1. 4H-silicon carbide (space group P63mc), defect pair of P replacing Si and the Si vacancy, 4H polytype, charge 0, Cs symmetry: r2SCAN (remark: the ground state's spin is unsure) average P–C bond length over 2 bonds to the defect P 1.789 Å, net spin magnetic moment 3 μB